With r2SCAN, we obtain for NaCuSe(100) surface (P4/nmm) (6.0 Å film) a mean distance to the nearest neighbour of 2.546 Å, a distance between the film's outermost nuclei of 4.472 Å and a shortest distance between two atoms of 2.394 Å.
Calculations on Hg$_2$SeTe(11$\bar{2}$0) surface (P3m1) (6.9 Å film) with PBE yield a mean distance to the nearest neighbour of 2.702 Å, a distance between the film's outermost nuclei of 5.061 Å and a shortest distance between two atoms of 2.634 Å.
Calculations on the (001) surface of Ti3Sn (Cmcm) (9.5 Å film) with PBE yield a mean distance to the nearest neighbour of 2.789 Å, a distance between the film's outermost nuclei of 7.689 Å and a shortest distance between two atoms of 2.754 Å.
With PBE, we obtain for VWN$_2$(100) surface (Imm2) (5.7 Å film) a mean distance to the nearest neighbour of 2.028 Å, a distance between the film's outermost nuclei of 4.056 Å and a shortest distance between two atoms of 1.977 Å.
Calculations on a 2D sheet of ZnSiTe$_3$ (R3m) (1 layer) with rev-vdW-DF2 yield a mean distance to the nearest neighbour of 2.727 Å, a height between the outermost atoms of 6.730 Å and a lattice constant a of 3.884 Å.
With PBEsol, we obtain for the (001) surface of WGeSi (Cmcm) (9.2 Å film) a mean distance to the nearest neighbour of 2.550 Å, a distance between the film's outermost nuclei of 7.413 Å and a shortest distance between two atoms of 2.512 Å.
Calculations on the (110) surface of SnPtSe4 (Imma) (8.2 Å film) with PBE yield a mean distance to the nearest neighbour of 2.520 Å, a distance between the film's outermost nuclei of 6.158 Å and a shortest distance between two atoms of 2.441 Å.
Calculations on the (0001) surface of Li5Sn2 (R-3m) (6.6 Å film) with PBE yield a mean distance to the nearest neighbour of 2.717 Å, a distance between the film's outermost nuclei of 5.396 Å and a shortest distance between two atoms of 2.698 Å.